Ga2PN [P4/mmm], +2.4% biaxial strain in the (001) plane; LAK (remark: doubtful); E$_{strain}$: 11.30 meV per atom
HfSr$_{2}$O$_{4}$ [Pbam, #55], +3% isotropic strain within the (001) plane; vdW-DF3-opt1; E$_{strain}$: 19.27 meV per atom; mean in-plane stress (negative in compression): 6.856 GPa
SrBaFr$_{2}$F$_{6}$ [Fm$\bar{3}$m, #225], +2% (111) biaxial strain, out-of-plane dimension fixed; PET-MAD-S 1.6 (machine-learned potential); E$_{strain}$: 5.013 meV per atom; mean in-plane stress (negative in compression): 1.581 GPa
SnSiO$_{4}$ [Cmmm, #65], applied [001]–[010] shear of +1.5%; rigid-ion Morse (force field); E$_{strain}$: 0.261 meV per atom; shearing stress (τ): 0.599 GPa
Pt3Al [Pm-3m], -3.6% biaxial strain in the (001) plane; MEAM (force field); E$_{strain}$: 39.26 meV per atom; mean in-plane stress (negative in compression): -13.18 GPa
ordered CdS₀.₂₅Se₀.₂₅Te₀.₅ [P4̄2m], applied [001]–[100] shear of +2.25%; PBEsol; E$_{strain}$: 0.948 meV per atom; shearing stress (τ): 0.449 GPa
TiSiC$_{2}$ [P6$_{3}$mc, #186], -3% isotropic strain within the (10$\bar{1}$0) plane; rMS-RPBEl; E$_{strain}$: 23.12 meV per atom; mean in-plane stress (negative in compression): -10.43 GPa
InAlP2 [P-4m2], -1.5% biaxial strain in the (100) plane; PET-MAD-S 1.6 (machine-learned potential); E$_{strain}$: 4.834 meV per atom; mean in-plane stress (negative in compression): -2.263 GPa
AlGa$_{3}$N$_{2}$P$_{2}$ [Cm, #8], uniaxial [010] strain of +1.5%, laterally clamped; r²SCAN; E$_{strain}$: 2.488 meV per atom; σ$_{uniaxial}$ (tensile > 0): 3.436 GPa
TlRb$_{2}$NaF$_{6}$ [R$\bar{3}$, #148], -0.75% isotropic strain within the (0001) plane; r²SCAN; E$_{strain}$: 0.381 meV per atom; mean in-plane stress (negative in compression): -0.499 GPa
In5As4Sb [R3m], -0.75% uniaxial strain along [11-20]; r²SCAN; E$_{strain}$: 0.275 meV per atom; σ$_{uniaxial}$ (tensile > 0): -0.472 GPa
CsLiCu2Br4 [I222], +1% uniaxial strain along [100], other dimensions held; r²SCAN; E$_{strain}$: 0.210 meV per atom; σ$_{uniaxial}$ (tensile > 0): 0.205 GPa
InTlRb$_{2}$O$_{4}$ [P2/m, #10], -2% isotropic strain within the (010) plane; MACE-MPA-0 (machine-learned potential); E$_{strain}$: 5.220 meV per atom; mean in-plane stress (negative in compression): -2.552 GPa
rutile germanium oxide [P4$_{2}$/mnm, #136], applied [001]–[110] shear of +1.5%; vdW-DF-C09; E$_{strain}$: 0.912 meV per atom; shearing stress (τ): 1.973 GPa
indium orthovanadate (InVO$_{4}$) [Cmcm, #63], -1.5% isotropic strain within the (100) plane; PBEsol; E$_{strain}$: 2.143 meV per atom; mean in-plane stress (negative in compression): -1.709 GPa
CuZr$_{2}$Hf [P4/mmm, #123], -0.8% isotropic strain within the (001) plane; PET-OMat-S (machine-learned potential); E$_{strain}$: 1.106 meV per atom; mean in-plane stress (negative in compression): -1.094 GPa
alpha-iron disilicide, uniaxial strain ε = +2% along [001]; PET-OMat-S (machine-learned potential); E$_{strain}$: 6.493 meV per atom; σ$_{uniaxial}$ (tensile > 0): 8.194 GPa
TiMg$_{6}$O$_{8}$ [Fm$\bar{3}$m, #225], uniaxial strain ε = +0.75% along [001]; SevenNet-0 (machine-learned potential); E$_{strain}$: 0.257 meV per atom; σ$_{uniaxial}$ (tensile > 0): 1.044 GPa
Cu$_{2}$BaO$_{2}$ [I4$_{1}$/amd, #141], applied [001]–[100] shear of +2.25%; r2SCAN+D3(BJ); E$_{strain}$: 0.468 meV per atom; shearing stress (τ): 0.412 GPa
In3Al2AsSb4 [R3m], +1% biaxial strain in the (10-10) plane; r²SCAN; E$_{strain}$: 1.870 meV per atom; mean in-plane stress (negative in compression): 0.954 GPa
GeBi$_{4}$Te$_{7}$ [P$\bar{3}$m1, #164], -2% isotropic strain within the (0001) plane; r2SCAN+rVV10; E$_{strain}$: 6.322 meV per atom; mean in-plane stress (negative in compression): -1.543 GPa
rhombohedral barium titanium oxide, +3% isotropic strain within the (10$\bar{1}$0) plane; rigid-ion Morse (force field) (remark: doubtful); E$_{strain}$: 20.94 meV per atom; mean in-plane stress (negative in compression): 8.333 GPa
wolframite-type scandium orthotantalate [P2/c, #13], uniaxial strain ε = +1% along [100]; PET-OMat-S+D3(BJ) (machine-learned potential); E$_{strain}$: 0.582 meV per atom; σ$_{uniaxial}$ (tensile > 0): 1.609 GPa
GaInAg$_{2}$Se$_{2}$Te$_{2}$ [C2, #5], +2% isotropic strain within the (001) plane; PBEsol; E$_{strain}$: 5.512 meV per atom; mean in-plane stress (negative in compression): 1.542 GPa
Al$_{3}$Ni$_{5}$ [Cmmm, #65], +2% isotropic strain within the (100) plane; PET-OMat-S (machine-learned potential); E$_{strain}$: 4.003 meV per atom; mean in-plane stress (negative in compression): 2.531 GPa
dimagnesium titanate (Mg$_{2}$TiO$_{4}$) [P$\bar{3}$m1, #164], applied [1$\bar{1}$00]–[0001] shear of +4.5%; MACE-MPA-0 (machine-learned potential); E$_{strain}$: 2.760 meV per atom; shearing stress (τ): 1.727 GPa
Ga$_{2}$Se$_{2}$Te [I4$_{1}$md, #109], +3% isotropic strain within the (100) plane; LDA; E$_{strain}$: 8.558 meV per atom; mean in-plane stress (negative in compression): 1.602 GPa
Fe$_{3}$Cd$_{2}$Si [R$\bar{3}$m, #166], +1.6% isotropic strain within the (0001) plane; SevenNet-0 (machine-learned potential); E$_{strain}$: 3.343 meV per atom; mean in-plane stress (negative in compression): 2.282 GPa
SnPb$_{3}$SeTe$_{3}$ [P4/mmm, #123], +3% (001) biaxial strain, out-of-plane dimension fixed; GFN1-xTB (tight binding); E$_{strain}$: 45.82 meV per atom; mean in-plane stress (negative in compression): 8.116 GPa
zinc telluride (ZnTe) [F$\bar{4}$3m, #216], uniaxial strain ε = +1.2% along [110]; Stillinger-Weber (force field); E$_{strain}$: 0.724 meV per atom; σ$_{uniaxial}$ (tensile > 0): 0.725 GPa
spinel germanium(IV) nitride, uniaxial strain ε = +1.5% along [111]; PBEsol+D3(BJ); E$_{strain}$: 3.416 meV per atom; σ$_{uniaxial}$ (tensile > 0): 7.728 GPa
silver monofluoride (AgF) [P6$_{3}$/mmc, #194], -2.4% isotropic strain within the (0001) plane; r²SCAN; E$_{strain}$: 2.607 meV per atom; mean in-plane stress (negative in compression): -1.316 GPa